DFT results

## Li$_{2}$BaCaP$_{2}$ in P-3m1, Sr atom occupying a Ba lattice site, 1 of 4 replaced
r2SCAN results
unit cell dimension a: 4.396 Å
lattice parameter c: 7.795 Å
⟨d⟩ from the doped site to its 14 NNs: 3.477 Å
volumetric strain based on volume per atom: -1.518 %

## LaV$_{6}$Sn$_{6}$ in P6/mmm
r2SCAN results
unit cell dimension a: 5.539 Å
lattice parameter c: 9.263 Å

## Hf$_{2}$RhAu$_{3}$ in P4mm, Mn atom occupying a Hf lattice site (next to 6 Au and 4 Rh), 1 of 8 replaced
r2SCAN results
unit cell dimension a: 3.485 Å
lattice parameter c: 8.699 Å
⟨d⟩ from the doped site to its 10 NNs: 2.859 Å
volumetric strain based on volume per atom: -0.862 %

## Fe3Ga in Pm-3n
PBEsol results
unit cell dimension a: 4.529 Å

## Fr4TlF5 in I4
HSE06 results
unit cell dimension a: 9.599 Å
lattice parameter c: 6.239 Å

## Mg$_{3}$La$_{2}$Zn$_{3}$ in R3m
r2SCAN results
unit cell dimension a: 5.066 Å
lattice parameter c: 24.81 Å
density: 4.939 g/cm³
nearest-neighbor distance averaged over all atoms: 3.035 Å
shortest nearest-neighbor distance: 2.971 Å

## Ag$_{2}$HgSe$_{2}$ in P-1
r2SCAN results
unit cell dimension a: 4.413 Å
unit cell dimension b: 4.416 Å
lattice parameter c: 6.735 Å

## Mg3BN3 in P4/mmm, Re substituting for Mg (4-fold site), 1 in 24
r2SCAN results
unit cell dimension a: 3.067 Å
lattice parameter c: 7.977 Å
volumetric strain based on volume per atom: 0.536 %

## BaFeTeO$_{6}$ in P312
r2SCAN results
unit cell dimension a: 5.169 Å
lattice parameter c: 5.780 Å
density: 5.175 g/cm³
nearest-neighbor distance averaged over all atoms: 2.017 Å
shortest nearest-neighbor distance: 1.930 Å

## Ag2CO3 in P21/m, In substituting for Ag, 1 in 12
PBEsol results
unit cell dimension a: 3.187 Å
unit cell dimension b: 9.694 Å
lattice parameter c: 4.885 Å
⟨d⟩ from the doped site to its 3 NNs: 2.301 Å
volumetric strain based on volume per atom: 1.280 %

## RbAgInCl$_{6}$ in C2
PBEsol results
unit cell dimension a: 6.943 Å
unit cell dimension b: 11.02 Å
lattice parameter c: 7.213 Å

## Al$_{3}$PAs$_{2}$ in P6$_{3}$mc, Se atom occupying an As lattice site (site 1 of 2), 1 of 16 replaced
r2SCAN results
unit cell dimension a: 3.966 Å
lattice parameter c: 19.47 Å
⟨d⟩ from the doped site to its 4 NNs: 2.538 Å
volumetric strain based on volume per atom: 0.073 %

## BaIn2Te4 in P4/nbm
HSE06 results
unit cell dimension a: 8.663 Å
lattice parameter c: 7.174 Å
density: 5.412 g/cm³
nearest-neighbor distance averaged over all atoms: 2.928 Å
shortest nearest-neighbor distance: 2.805 Å

## Pt7Cu in Fm-3m, Rh substituting for Cu, 1 in 4
r2SCAN results
unit cell dimension a: 7.817 Å
⟨d⟩ from the doped site to its 12 NNs: 2.778 Å
volumetric strain based on volume per atom: 0.443 %

## BaPtBiO$_{6}$ in P312, F atom occupying an O lattice site, 1 of 18 replaced
r2SCAN results
unit cell dimension a: 5.478 Å
lattice parameter c: 5.758 Å
⟨d⟩ from the doped site to its 2 NNs: 2.218 Å
volumetric strain based on volume per atom: 0.532 %

## Ni$_{8}$P in I4/mmm, Co atom occupying a Ni lattice site (next to 11 Ni and 1 P), 1 of 24 replaced
r2SCAN results
unit cell dimension a: 7.323 Å
lattice parameter c: 3.501 Å
⟨d⟩ from the doped site to its 12 NNs: 2.455 Å
volumetric strain based on volume per atom: 0.160 %

## γ-Nb4N3 in I4/mmm, Pb substituting for Nb (5-fold site), 25% Pb
PBEsol results
unit cell dimension a: 4.528 Å
lattice parameter c: 8.767 Å
⟨d⟩ from the doped site to its 5 NNs: 2.424 Å
volumetric strain based on volume per atom: 10.11 %

## TiNi$_{2}$ZnAl$_{4}$ in I4/mmm, Mo atom occupying a Ti lattice site, 1 of 4 replaced
r2SCAN results
unit cell dimension a: 3.910 Å
lattice parameter c: 14.04 Å
⟨d⟩ from the doped site to its 12 NNs: 2.777 Å
volumetric strain based on volume per atom: -0.846 %

## Cs$_{2}$CoS$_{2}$F in P-3m1
r2SCAN results
unit cell dimension a: 3.675 Å
lattice parameter c: 11.34 Å

## GeSi7C7Sn in P3m1
r2SCAN results
unit cell dimension a: 3.200 Å
lattice parameter c: 21.69 Å

## Sr$_{4}$GaSi$_{3}$ in Pmm2
r2SCAN results
unit cell dimension a: 4.151 Å
unit cell dimension b: 4.785 Å
lattice parameter c: 11.51 Å

## Pb$_{7}$S$_{4}$Se$_{3}$ in C2/m, As atom occupying a Se lattice site (site 2 of 2), 1 of 9 replaced
r2SCAN results
unit cell dimension a: 7.390 Å
unit cell dimension b: 4.272 Å
lattice parameter c: 24.64 Å
⟨d⟩ from the doped site to its 6 NNs: 2.965 Å
volumetric strain based on volume per atom: -0.629 %

## Zr$_{2}$Ta$_{3}$Ir in P6$_{3}$/mmc
r2SCAN results
unit cell dimension a: 5.566 Å
lattice parameter c: 8.644 Å
density: 13.14 g/cm³
nearest-neighbor distance averaged over all atoms: 2.838 Å
shortest nearest-neighbor distance: 2.704 Å

## Sc$_{4}$Rh$_{2}$PtGa in R-3m, Al atom occupying a Ga lattice site, 1 of 4 replaced
r2SCAN results
unit cell dimension a: 4.613 Å
lattice parameter c: 22.72 Å
⟨d⟩ from the doped site to its 8 NNs: 2.870 Å
volumetric strain based on volume per atom: 0.240 %